Simulation summary

When interstitial Ti in diamond cubic Si (Fd-3m) (net spin 3 μB at charge +1 and 2 μB at charge 0) is calculated with HISS (remark: this level is far from its measurements; such values missed their lab check), the luminescence band width at 0 K for capture of a hole by the defect with charge 0 is 0.08 eV.
When the cleavage of the In–O bond by H₂O₂ (O–O bond retained) in water for the In(OH)₂(H₂O)-OIn(OH)₂(H₂O) cluster model of In₂O₃ (3 further explicit waters, etchant at 1 mol/L, a path on which the metal first binds the new group) is calculated with ωB97M-V/SMD//B3LYP-D4 (remark: this method missed its lab check; includes the metal's uptake of water; the metal may hold too few waters; forms with a further bridge, which can be much lower, were left out), the ΔE_elec of the product complex vs. separated reactants is -71.0 kJ/mol.
We ran DD-RSH-CAM on the arsenic interstitial (Asᵢ) in zinc-blende GeSi (remark: a lower state may be missing; this method missed its lab check) and found that its E(+1/0) - E_VBM is 0.49 eV, its E_CBM - E(+1/0) is 0.52 eV, its E(0/-1) - E_VBM is 0.73 eV and its E_CBM - E(0/-1) is 0.28 eV.
When the gas-phase reaction TaBr5 + H2S → TaBr4(SH) + HBr is calculated with transition-state theory on PBE0-D3(BJ) (remark: not checked against measurements; the saddle lies below the separated products; the barrier from the reactants' complex may be much higher), the log10 of the reaction frequency per molecule (s⁻¹) in 100 Pa of co-reactant at 200 °C is 0.6, the log10 of the reaction frequency per molecule (s⁻¹) in 100 Pa of co-reactant at 300 °C is 0.9 and the log10 of the reaction frequency per molecule (s⁻¹) in 100 Pa of co-reactant at 400 °C is 1.1.
When dissociative electron attachment to gas-phase Fe(OH) giving OH⁻ and Fe is calculated with CCSD(T)//ωB97X-D3(BJ) (remark: not checked against measurements; a ground state's spin is unsure), the thermodynamic threshold energy at 0 K is 1.69 eV.
We ran r2SCAN+rVV10 on one CO molecule in BPSG with an atomic ratio B:P:Si = 3:2:14 (modeled as Si₂₈B₆P₄O₇₅) (at one cell's lowest site, centred 3.05 Å from the nearest atom of the undisturbed glass, closest contact C to B 2.91 Å, at rest) (remark: the glass is a bond-switching model) and found that its q_Bader(molecule) is 0.00 e, its molecular bond length is 1.136 angstrom, its max. atomic displ. (host atoms) is 0.10 angstrom and its glass strain energy is 0.01 eV.
When interstitial O in PtAl2 (Fm-3m) (most stable site, O next to 2 Al and 1 Pt, O taken from H2O with release of H2) is calculated with PBEsol on rescaled r2SCAN geometries (remark: not checked against measurements; a lower, broken-up form of the interstitial isn't counted), the solution energy without ZPE correction is 1.09 eV and the ZPE-corrected solution energy (ZPE from r2SCAN) is 0.87 eV.
We ran HSE06-D3(BJ) on r2SCAN+rVV10 geometries on a 5-layer stack of BN in Ab Ca Ab Ba Ab stacking (sites lettered from the bottom, anions in capitals) (remark: not checked against measurements) and found that its potential step ΔV (upper minus lower vacuum) is 4.5 mV and its OOP 2D polarization (positive when pointing up) is 0.040 pC/m.